Calculations on HCOOH adsorbed on amorphous SiO₂ with 4.1 OH/nm² (slab cell with a surface area of 1.45 nm²) with HSE06-D3(BJ)//r2SCAN+rVV10 (remark: not checked against measurements; one patch of a glass that a learned potential made; the slab has a lower form) yield an adsorption energy for molecular (undissociated) adsorption, negative if favourable of -0.90 eV.